Calculated properties

We ran transition-state theory on optB88-vdW//r2SCAN+rVV10 (no better than guessing on published processes) on the initial uptake of MoO2Cl2 after the inhibitor (dimethylamino)trimethylsilane (100 Pa; a full layer wherever it stays) on bare Mo(110) vs. AlN(0001) with every outermost Al atom capped, NH2:NH3 = 3:1 (precursor at 10 Pa) (remark: r2SCAN+rVV10 missed its lab check on sticking probabilities; first steps on ideal surfaces, not a film's selectivity; the limits are for a further step that takes 1 s or no time; this approach missed its lab check on selectivity; uptake on AlN is rough; uptake on Mo(110) may be too high) and found that its lower estimate of log10 of the relative uptake rate, Mo(110) vs. AlN, at T = 250 °C is 3.0, its lower estimate of log10 of the relative uptake rate, Mo(110) vs. AlN, at T = 400 °C is 3.7, its lower estimate of log10 of the relative uptake rate, Mo(110) vs. AlN, at T = 550 °C is 4.0, its upper limit of log10 of the uptake rate on Mo(110) over that on AlN at 250 °C is 6.0, its upper limit of log10 of the uptake rate on Mo(110) over that on AlN at 400 °C is 5.9 and its upper limit of log10 of the uptake rate on Mo(110) over that on AlN at 550 °C is 5.9.